According to r2SCAN ΔSCF on r2SCAN+rVV10 geometries, a surface S atom (bonded to 2 H, and to Hf of the adsorbate; donating an H bond to S; 1.6 Å above the adsorbate-free surface's top heavy atom) beside reacted HfCl4 (turned into Cl4H2HfS (with H2S from the slab, on S and Zn)) on zinc-blende ZnS(110), with one H2S for each top Zn, a third of them split into SH and H (coverage 0.82 per nm²) (remark: its lab check passed, but had no case like this; the surface is metastable, as it has a lower form; other products may be lower) has a S 2p3/2 core-level binding energy (CLBE, from the surface's pre-adsorption vacuum level, aligned to one measured peak) of 168.67 eV, a S 2p3/2 chemical shift referenced to the substrate's own S 2p3/2 line of 2.30 eV, a S 2p3/2 XPS shift due to initial-state effects, measured from the substrate's own peak of 1.19 eV and a relaxation contribution to the S 2p3/2 chemical shift with respect to the substrate peak of 1.11 eV. At the r2SCAN ΔSCF on r2SCAN+rVV10 geometries level, an S atom (bonded to H and C, and to Al of the surface) of intact adsorbed EtSH on bare amorphous Al2O3 (coverage 0.90 per nm²) (remark: its lab check passed, but had no case like this; one small patch, and a learned potential made the glass; at best metastable, as a reacted form is lower) shows a S 2p3/2 core-level binding energy (CLBE, from the surface's pre-adsorption vacuum level, aligned to one measured peak) of 170.36 eV. According to r2SCAN ΔSCF on r2SCAN+rVV10 geometries, an S atom (in COS; bonded to C) of reacted COS (turned into C2H3OS (with CH3 from the slab, on Si)) on α-cristobalite SiO2(101) with 2.4 OSiMe3 and 2.4 OH per nm² (coverage 0.61 per nm²) (remark: its lab check passed, but had no case like this; one of several forms of this termination; other products may be lower) has a S 2p3/2 core-level binding energy (CLBE, from the surface's pre-adsorption vacuum level, aligned to one measured peak) of 167.14 eV. According to r2SCAN ΔSCF on HSE06 geometries, an added S atom (bonded to 1 Si at 1.99 Å; 1.6 Å into the amorphous SiO2 from the Si0.75Ge0.25/SiO2 interface at the channel's lower face) at a Si dangling bond (backed by two Ge and one O) with added S (charge 0; spin moment 1 μB; 0.8 Å into the amorphous SiO2 from the Si0.75Ge0.25/SiO2 interface at the channel's lower face) in a stack of HfO2 with an interfacial layer of SiO2 on Si0.75Ge0.25(001) strained to match silicon (remark: atoms' shifts narrowly missed their lab check; one small model of the interface; the alloy is an ordered stand-in; the mean of any spin-split line; includes a move of the unpaired electrons, which photoemission may not show) has a S 2p3/2 BE referenced to the Si0.75Ge0.25 VBM (calibrated to a single experimental peak) of 159.76 eV. According to RPBE ΔSCF on r2SCAN+rVV10 geometries, an S atom (bonded to 2 Si and Ti of the surface) of reacted SOCl2 (split into S (on Si and Ti), O (on Si and Ti) and 2 × Cl (on Ti)) on pristine C54 TiSi2(001) (adsorbate coverage of 0.64 per nm²) (remark: its lab check passed, but had no case like this; the thin slab distorts; the surface is metastable, as it has a lower form; other products may be lower) has a binding energy of the S 2p3/2 photoemission line (zero at the Fermi level, calibrated using one measured line) of 162.15 eV.